| Compound | Space group | Theory | Computed E_gap [eV] |
|---|---|---|---|
| In6Al7 | R-3m | HISS | 0.0 |